First-principles data

tetragonal radium ruthenium oxide (RaRuO₄) (I4₁/amd) by HSE06 -> theoretical E_gap 2.3 eV
pyrite-type IrN₂ by HSE06 -> theoretical E_gap 0.0 eV